Calculated properties

Crystal	Space group	System	Method	Remark	Result
rock-salt CaTe	Fm-3m	+4.5% biaxial strain in the (110) plane	PBEsol on HSE06 bands + SOC	-	directionally averaged electron mobility at room temperature 60.45 cm²/(V s); average in-plane electron mobility at room temperature (strain plane) 57.36 cm²/(V s); μ_n (300 K, normal to strain plane) 66.62 cm²/(V s); hole mobility μ_h at room temperature (averaged over directions) 66.16 cm²/(V s); hole mobility at room temperature averaged over directions in the strained plane 49.04 cm²/(V s); component of the hole mobility tensor normal to the strained plane at room temperature 100.4 cm²/(V s)
AlTe	R3m	under an applied pressure of 6 GPa	PBEsol on HSE06 bands + SOC	-	directionally averaged electron mobility at room temperature 151.3 cm²/(V s); μ_e in the basal plane at room temperature 150.2 cm²/(V s); μ_n (∥ c, T = 300 K) 153.6 cm²/(V s); hole mobility μ_h at room temperature (averaged over directions) 554.3 cm²/(V s); hole mobility in the ab plane at room temperature 285.2 cm²/(V s); 300 K hole mobility along the crystallographic c axis 1093 cm²/(V s)
InGaN2	R-3m	(10-10)-plane biaxial strain: +0.8%	PBEsol on HSE06 bands + SOC	-	directionally averaged electron mobility at room temperature 529.6 cm²/(V s); average in-plane electron mobility at room temperature (strain plane) 507.0 cm²/(V s); μ_n (300 K, normal to strain plane) 574.8 cm²/(V s)
Mg3ZnO4	P-6m2	+0.75% biaxial strain in the (0001) plane	PBEsol on HSE06 bands + SOC	-	directionally averaged electron mobility at room temperature 235.9 cm²/(V s); average in-plane electron mobility at room temperature (strain plane) 247.3 cm²/(V s); μ_n (300 K, normal to strain plane) 213.0 cm²/(V s)
LiYSeTe	R3m	-	PBEsol on HSE06 bands + SOC	-	directionally averaged electron mobility at room temperature 55.14 cm²/(V s); μ_e in the basal plane at room temperature 58.87 cm²/(V s); μ_n (∥ c, T = 300 K) 47.70 cm²/(V s); hole mobility μ_h at room temperature (averaged over directions) 45.96 cm²/(V s); hole mobility in the ab plane at room temperature 62.60 cm²/(V s); 300 K hole mobility along the crystallographic c axis 12.68 cm²/(V s)
CdI2-type ZrSe2	-	-	PBEsol on HSE06 bands + SOC	-	directionally averaged electron mobility at room temperature 41.53 cm²/(V s); μ_e in the basal plane at room temperature 50.87 cm²/(V s); μ_n (∥ c, T = 300 K) 22.85 cm²/(V s); hole mobility μ_h at room temperature (averaged over directions) 69.54 cm²/(V s); hole mobility in the ab plane at room temperature 57.16 cm²/(V s); 300 K hole mobility along the crystallographic c axis 94.30 cm²/(V s)
Mg3ZnSe4	P-43m	-	PBEsol on HSE06 bands + SOC	doubtful	directionally averaged electron mobility at room temperature 357.2 cm²/(V s); hole mobility μ_h at room temperature (averaged over directions) 21.06 cm²/(V s)
AgAlSe2	P-4m2	(001)-plane biaxial strain: +2.4%	PBEsol on HSE06 bands + SOC	-	directionally averaged electron mobility at room temperature 611.2 cm²/(V s); average in-plane electron mobility at room temperature (strain plane) 623.2 cm²/(V s); μ_n (300 K, normal to strain plane) 587.1 cm²/(V s); hole mobility μ_h at room temperature (averaged over directions) 45.51 cm²/(V s); hole mobility at room temperature averaged over directions in the strained plane 44.32 cm²/(V s); component of the hole mobility tensor normal to the strained plane at room temperature 47.88 cm²/(V s)
zinc-blende SiGe	F-43m	(111)-plane biaxial strain: +1.5%	PBEsol on HSE06 bands + SOC	-	directionally averaged electron mobility at room temperature 666.9 cm²/(V s); average in-plane electron mobility at room temperature (strain plane) 742.6 cm²/(V s); μ_n (300 K, normal to strain plane) 515.6 cm²/(V s); hole mobility μ_h at room temperature (averaged over directions) 3149 cm²/(V s); hole mobility at room temperature averaged over directions in the strained plane 1222 cm²/(V s); component of the hole mobility tensor normal to the strained plane at room temperature 7004 cm²/(V s)
InAl3P4	Amm2	-	PBEsol on HSE06 bands + SOC	-	directionally averaged electron mobility at room temperature 441.3 cm²/(V s); hole mobility μ_h at room temperature (averaged over directions) 204.0 cm²/(V s)
ScAgSe2	P3m1	-	PBEsol on HSE06 bands + SOC	-	directionally averaged electron mobility at room temperature 21.06 cm²/(V s); μ_e in the basal plane at room temperature 21.46 cm²/(V s); μ_n (∥ c, T = 300 K) 20.26 cm²/(V s); hole mobility μ_h at room temperature (averaged over directions) 105.4 cm²/(V s); hole mobility in the ab plane at room temperature 121.2 cm²/(V s); 300 K hole mobility along the crystallographic c axis 73.67 cm²/(V s)
half-Heusler TiIrAs	-	(001)-plane biaxial strain: +1%	PBEsol on HSE06 bands + SOC	-	directionally averaged electron mobility at room temperature 568.6 cm²/(V s); average in-plane electron mobility at room temperature (strain plane) 583.5 cm²/(V s); μ_n (300 K, normal to strain plane) 538.9 cm²/(V s); hole mobility μ_h at room temperature (averaged over directions) 179.4 cm²/(V s); hole mobility at room temperature averaged over directions in the strained plane 171.8 cm²/(V s); component of the hole mobility tensor normal to the strained plane at room temperature 194.7 cm²/(V s)